First-principles data

formula & symmetry & observed & functional & result \\
\hline
GdPt4Ge12 & Im-3 & - & PBE+U & unit-cell edge length a 8.724 angstrom \\
HfPb & Pm-3m & - & PBEsol & unit-cell edge length a 3.571 angstrom; volumetric mass density 14.06 g/cm3; mean nearest-neighbour distance 3.093 angstrom \\
wurtzite AlN & P63mc & a = 3.111, c = 4.978 Å, density = 3.25 g/cm³ (ceramic) & r2SCAN & unit-cell edge length a 3.105 angstrom; lattice constant c 4.975 angstrom; volumetric mass density 3.277 g/cm3; mean nearest-neighbour distance 1.887 angstrom \\
FeSiO3 & C2/c & - & PBE+U & unit-cell edge length a 10.11 angstrom; unit-cell parameter b 9.163 angstrom; lattice constant c 5.439 angstrom; β angle of the conventional unit cell 111.4 ° \\